First-principles data

At the PW91 level, a (101)-oriented film of FeMn (about 8 Å thick ({111} on the underlying cubic axes)) (remark: doubtful) shows a density of states within about 0.2 eV of the Fermi level of 1.380 states/eV per atom.
According to RPBE, the (100) surface of WMoSi4 (space group C2/m) (3.9 Å film) has a density of states within about 0.2 eV of the Fermi level of 1.104 states/eV per atom.
According to GGA-PBE, NbTiC$_{2}$ (space group R-3m, No. 166) has a density of states within about 0.2 eV of the Fermi level of 0.316 states/eV per atom and a mean Fermi velocity of 6.150 10⁵ m/s.
At the GGA-PBE level, monoclinic WP$_{2}$ (1 0 0) (7.4 Å film) shows a density of states within about 0.2 eV of the Fermi level of 0.538 states/eV per atom.
At the PBE+rVV10L level, the (001) surface of PdSe2 (space group Pa-3) (12.5 Å film) shows a density of states within about 0.2 eV of the Fermi level of 0.455 states/eV per atom.
According to GGA-PBE, the (11-20) surface of InAuNiSn (space group P3m1) (4.1 Å film) (remark: doubtful: the k-mesh, or the interpolation on it, may be too coarse) has a density of states within about 0.2 eV of the Fermi level of 0.536 states/eV per atom.
According to GGA-PBE, GaPt$_{2}$Sb (1 0 0) (space group Pmn2$_{1}$, No. 31) (7.6 Å film) has a density of states within about 0.2 eV of the Fermi level of 0.392 states/eV per atom.
According to LDA, a (100)-oriented film of InAg (about 7 Å thick (on the ordered crystal's own axes)) has a density of states within about 0.2 eV of the Fermi level of 0.433 states/eV per atom.
At the GGA-PBEsol level, AlTi (space group P-6m2, No. 187) shows a density of states within about 0.2 eV of the Fermi level of 1.214 states/eV per atom and a mean Fermi velocity of 3.001 10⁵ m/s.
According to GGA-PBE, D03 LaMg$_{3}$ has a density of states within about 0.2 eV of the Fermi level of 0.483 states/eV per atom and a mean Fermi velocity of 5.835 10⁵ m/s.
At the GGA-PBE level, NiFeB$_{2}$ (0 1 0) (space group Pmn2$_{1}$, No. 31) (10.2 Å film) (remark: doubtful) shows a density of states within about 0.2 eV of the Fermi level of 0.643 states/eV per atom.
At the GGA-PBEsol level, Sc$_{2}$CSe (11-20) (space group R-3m, No. 166) (5.3 Å film) shows a density of states within about 0.2 eV of the Fermi level of 0.409 states/eV per atom.